crystal & space group & system & functional & remark & surface energy [J m⁻²] & experiment \\
\hline
beta-Na$_3$SbS$_4$ & - & (0 0 1)-oriented surface, 10.7-Å-thick slab & PET-OMAD-S+D3(BJ) (machine-learned potential) & - & 0.5 & - \\
alpha-CuInSe$_2$ & - & (1 1 0)-oriented surface, 4.1-Å-thick slab & GGA-PBEsol & - & 0.4 & - \\
trigonal LuF$_3$ & P-3m1 & (10-10)-oriented surface, 6.7-Å-thick slab & revPBE & doubtful: it includes the strain energy of another functional's geometry & 0.1 & - \\
trigonal Mg$_3$SSe$_2$ & P3m1 & (11-20)-oriented surface, 4.1-Å-thick slab & GGA-PBEsol & - & 0.4 & - \\
tetragonal WGeSi & I4mm & (1 1 0)-oriented surface, 9.2-Å-thick slab & GGA-PBE & doubtful: it includes the strain energy of another functional's geometry & 1.9 & - \\
orthorhombic Hf$_2$CSi & Pmn2$_1$ & (1 0 0)-oriented surface, 6.4-Å-thick slab & PET-OMat-S (machine-learned potential) & - & 2.1 & - \\
orthorhombic Co$_3$Pd & Imm2 & (1 0 0)-oriented surface, 3.9-Å-thick slab & MEAM (force field) & - & 2.2 & - \\
rhombohedral CsKBr$_2$ & R-3m & (11-20)-oriented surface, 7.5-Å-thick slab & PBE+D3(BJ) & doubtful: it includes the strain energy of another functional's geometry & 0.3 & - \\
trigonal MgCdS$_2$ & P3m1 & (11-20)-oriented surface, 4.0-Å-thick slab & r2SCAN+D4 & - & 0.5 & - \\
monoclinic CoNiGeSi & P2$_1$ & (1 0 0)-oriented surface, 13.7-Å-thick slab & SevenNet-l3i5 (machine-learned potential) & - & 1.0 & - \\
trigonal TaCo$_2$Cu & P3m1 & (11-20)-oriented surface, 8.0-Å-thick slab & PET-OMat-S (machine-learned potential) & - & 1.5 & - \\
monoclinic Co$_2$Al$_3$ & C2/m & (1 0 0)-oriented surface, 7.4-Å-thick slab & EAM (force field) & doubtful: the cells may differ in a second way, such as a distortion that only some of them made, so their differences needn't come from the stated change & 1.3 & - \\
wurtzite AlN & P6$_3$mc & (10-10)-oriented surface, 13.6-Å-thick slab & GGA-PBE & - & 2.1 & - \\
β-LiAl & Fd-3m & (110) surface, 15.7 Å film & PET-OMat-S (machine-learned potential) & - & 0.7 & - \\
orthorhombic Sc$_3$InAlN$_5$ & Imm2 & (0 1 0)-oriented surface, 9.0-Å-thick slab & PET-OMat-S (machine-learned potential) & - & 0.9 & - \\
rhombohedral MgScGaO$_4$ & R3m & (11-20)-oriented surface, 6.6-Å-thick slab & GGA-PBE & doubtful: it includes the strain energy of another functional's geometry & 1.1 & - \\
Pt2Si & I4/mmm & (100) surface, 7.9 Å film & WC & doubtful: it includes the strain energy of another functional's geometry & 1.9 & - \\
tetragonal BaSrO$_2$ & P4/mmm & (1 1 0)-oriented surface, 8.0-Å-thick slab & MACE-MPA-0 (machine-learned potential) & - & 0.4 & - \\
orthorhombic MnCoPdNi & Pmm2 & (1 1 0)-oriented surface, 6.4-Å-thick slab & revPBE & doubtful: it includes the strain energy of another functional's geometry & 1.6 & - \\
orthorhombic Li$_2$SiO$_3$ & Cmc2$_1$ & (1 1 0)-oriented surface, 9.3-Å-thick slab & PET-MAD-S 1.6 (machine-learned potential) & - & 1.1 & - \\
2H-CuInO2 & P63/mmc & (11-20) surface, 8.3 Å film & r2SCAN+D3(BJ) & doubtful: it includes the strain energy of another functional's geometry & 1.2 & - \\
tetragonal WMoSi$_4$ & I4$_1$/amd & (0 0 1)-oriented surface, 15.6-Å-thick slab & GGA-PBE & doubtful: it includes the strain energy of another functional's geometry & 2.4 & - \\
rhombohedral AlBAsSb & R3m & (11-20)-oriented surface, 3.9-Å-thick slab & PET-MAD-S 1.6+D3(BJ) (machine-learned potential) & - & 0.9 & - \\
rhombohedral Sn$_4$P$_3$ & R-3m & (10-11)-oriented surface, 6.9-Å-thick slab & PET-OMat-S (machine-learned potential) & - & 0.5 & - \\
Cs2TiCl6 & Fm-3m & (111) surface, 5.9 Å film & GGA-PBEsol & - & 0.1 & - \\
tetragonal BaCdSbF & P4/nmm & (1 0 0)-oriented surface, 7.0-Å-thick slab & PBE+D3(BJ) & doubtful: it includes the strain energy of another functional's geometry & 0.8 & - \\
CSi3 & R3m & (11-20) surface, 5.1 Å film & r²SCAN & - & 1.2 & - \\
MgZn4Te5 & R3m & (11-20) surface, 6.5 Å film & GGA-PBEsol & - & 0.3 & - \\
orthorhombic Cs$_2$NF & Imm2 & (1 0 0)-oriented surface, 3.7-Å-thick slab & GGA-PBEsol & - & 0.0 & - \\
trigonal Zn$_2$SSe & P3m1 & (11-20)-oriented surface, 5.9-Å-thick slab & DFT-LDA & - & 0.6 & - \\
hexagonal HfWN$_2$ & P-6m2 & (11-20)-oriented surface, 8.8-Å-thick slab & GGA-PBEsol & doubtful: it includes the strain energy of another functional's geometry & 2.7 & - \\
Pd & Fm-3m & (111) surface, 4.5 Å film & PET-OMAD-S (machine-learned potential) & - & 1.6 & Pd (fcc, Fm-3m): mean surface energy 2.1 J/m² \\